Simulation summary

Q: What does HSE06 give for neutral N_i in NbAu2Zn3 (P4/mmm, no. 123) (24-atom cell, from the pure elements) (remark: doubtful: it includes the strain energy of another functional's geometry)?
A: The formation energy E_f is -0.46 eV.